Computed values

compound; space group; theory; result
(10-10) Y10NiAl3 surface; P63/mmc; r2SCAN; work function 2.98 eV
Cs2Th2Te5; Cmce; r2SCAN+rVV10; "shear modulus 14 GPa; Young's modulus 35 GPa"
(2 3 1) MnAl4 surface; I4/m; r2SCAN; work function 4.14 eV
NaCe(SO4)2·H2O; P32; r2SCAN+U; "shear modulus 26 GPa; Young's modulus 68 GPa"
Ca2PdSi; P21/m; r2SCAN; energy of formation -0.67 eV per atom
(0 0 1) BaCaCoN2 surface; P4/nmm; r2SCAN; ionization potential 1.12 eV
(2 1 2) Fe13Ge2 surface; P-1; PBEsol; work function 4.90 eV
Th3Pd2Ge4; C2/m; r2SCAN; net moment 0.00 μB per atom